Calculations on a Ni interstitial in ditungsten nitride (W2N) (#141) with DFT-r2SCAN yield a Ni Bader charge of -0.88 e, a μ(Ni) of 0 μ_B, a V_rel of 15.3 Å3 and a shortest nickel-tungsten distance of 2.21 Å. Calculations on a single interstitial Ni atom in a-As2Se3 (charge +1, mean over cells) with DFT-r2SCAN (remark: a learned potential made the glass) yield a Bader charge of Ni at the transition state of migration of 0.43 e, a total magnetic moment at the transition state of migration of 1 μ_B, a nearest-neighbour distance of Ni at the migration saddle point of 2.29 Å and a saddle-point strain energy of the amorphous network during migration of 1.29 eV. With DFT-r2SCAN, we obtain for (111) cleavage with Ni replacing Co atoms at the fracture plane in cobalt disilicide (CoSi2) (#225) (fluorite-type structure, 2.05 Ni per nm² or 1 per 4 primitive cells of the plane, neutral cell, cut between atomic planes 1.53 Å apart, with Si outermost on both sides, with Ni in the crystal before cleaving) a Ni Bader charge of -1.20 e, a shortest nickel-silicon distance of 2.325 Å and a sheet-normal dilatation of -0.02 Å. With DFT-r2SCAN, we obtain for an extra Ni atom in amorphous Zr2Al2O7 (charge +2, mean over cells) (remark: a learned potential made the glass) a Bader charge of Ni at the transition state of migration of 1.15 e, a total magnetic moment at the transition state of migration of 2 μ_B, a nearest-neighbour distance of Ni at the migration saddle point of 1.85 Å and a saddle-point strain energy of the amorphous network during migration of 3.49 eV. With DFT-r2SCAN, we obtain for (100) cleavage with Ni replacing Ti atoms at the fracture plane in titanium nitride (TiN) (#225) (2.79 Ni per nm² or 1 per 4 primitive cells of the plane, neutral cell, cut between atomic planes 2.12 Å apart, with Ti and N outermost on both sides, with Ni on the relaxed surface after cleaving) a Ni Bader charge of 0.59 e, a shortest nickel-nitrogen distance of 1.899 Å and a height h_Ni above the highest host surface atom of -0.21 Å. Calculations on a single interstitial Ni atom in a-GeS2 (charge 0, mean over cells) with DFT-r2SCAN (remark: a learned potential made the glass; the guest binds to a flaw of the glass in some cells) yield a Bader charge of Ni in the initial state of the migration of 0.59 e, a total magnetization at the starting point of the migration path of 1 μ_B, a d_NN(Ni) in the initial state of migration of 2.23 Å and a strain energy of the amorphous host at the initial state of the hop of 1.27 eV. Calculations on a surface Ni atom (bonded to 4 Si, and to C and Al of the adsorbate; 0.3 Å above the adsorbate-free surface's top heavy atom) beside intact adsorbed AlMe2(OiPr) on bare NiSi(010), in the setting Pnma, whose b is the shortest axis (coverage 0.44 per nm²) with r2SCAN on r2SCAN+rVV10 geometries (remark: the thin slab distorts; the surface is metastable, as it has a lower form; at best metastable, as a reacted form is lower) yield a net Bader charge of the nickel atom in the ground state of -0.32 e and a final-state partial charge on Ni from Bader analysis, including the charge of the core hole of 0.05 e. With DFT-r2SCAN, we obtain for an extra Ni atom in amorphous MgAl2O4 (charge +3, mean over cells' lowest sites) (remark: a learned potential made the glass; charge or spin leaves the guest in some cells) a net Bader charge of Ni of 1.34 e and a total spin moment of the cell of 3 μ_B.